Calculated properties

1. V4InSnC2 (space group P-6m2): PET-MAD-S 1.6 (machine-learned potential) lowest optical phonon at the zone centre (negative if imaginary) 70.26 cm⁻¹
2. ZrTiTa4Mo6 (space group No. 12): PBEsol lowest optical phonon at the zone centre (negative if imaginary) 108.2 cm⁻¹
3. ZnAsS3 (space group No. 12): r2SCAN+D3(BJ) lowest optical phonon at the zone centre (negative if imaginary) 52.62 cm⁻¹
4. β-Sn (space group I41/amd), +0.8% biaxial strain in the (100) plane: LDA lowest optical phonon at the zone centre (negative if imaginary) 48.23 cm⁻¹
5. SrAgPdGe2 (space group I-4m2): PBEsol lowest optical phonon at the zone centre (negative if imaginary) 50.25 cm⁻¹, resistivity from phonons at 300 K (in the basal plane) 25.90 μΩ cm, resistivity from phonons at 300 K (along c) 13.53 μΩ cm, electron-phonon coupling constant λ 0.482, electrons' mean free path at 300 K 6.797 nm
6. InAlB2P4 (space group No. 25), at 7.5 GPa: PBEsol lowest optical phonon at the zone centre (negative if imaginary) 72.74 cm⁻¹
7. hafnium disulfide (space group No. 166): vdW-DF-cx lowest optical phonon at the zone centre (negative if imaginary) 149.3 cm⁻¹
8. YRhPtPd (space group No. 47): MACE-MPA-0 (machine-learned potential) lowest optical phonon at the zone centre (negative if imaginary) 88.92 cm⁻¹
9. HfTi2S6 (space group No. 162): HSE06+D3(BJ) lowest optical phonon at the zone centre (negative if imaginary) 74.97 cm⁻¹
10. B5P3Sb2 (space group No. 160), +3% biaxial strain in the (0001) plane: SevenNet-0+D3(BJ) (machine-learned potential) lowest optical phonon at the zone centre (negative if imaginary) 61.92 cm⁻¹
11. SrMg2Ti2O7 (space group No. 44), -1% uniaxial strain along [100]: r2SCAN lowest optical phonon at the zone centre (negative if imaginary) -65.51 cm⁻¹, mean electronic relative permittivity 4.550, long-wavelength refractive index (mean over directions) 2.133
12. Zr4NiCo (space group I422): MACE-MPA-0 (machine-learned potential) lowest optical phonon at the zone centre (negative if imaginary) 87.18 cm⁻¹
13. PtAu2 (space group No. 164): HISS lowest optical phonon at the zone centre (negative if imaginary) 51.11 cm⁻¹
14. CdZn3S3Se (space group No. 160), +4.5% shear strain between [0001] and [11-20]: PBEsol lowest optical phonon at the zone centre (negative if imaginary) 40.40 cm⁻¹
15. rock salt titanium carbide, +2% uniaxial strain along [111]: HISS lowest optical phonon at the zone centre (negative if imaginary) 506.2 cm⁻¹
16. Ti2Cr (space group No. 63), -1.5% biaxial strain in the (001) plane: SevenNet-l3i5 (machine-learned potential) lowest optical phonon at the zone centre (negative if imaginary) 112.7 cm⁻¹